* cubic PtSbSe (space group P213, no. 198): HSE06, intrinsic part, bands filled at 300 K spin Hall conductivity σSH from the HSE06 hybrid functional -200 ħ/e S/cm, SHC for spin along the spin-current direction (HSE06) 97 ħ/e S/cm
* monoclinic BrCl8NaTi2 (space group P21, no. 4): r²SCAN+U+rVV10 bulk modulus 16 GPa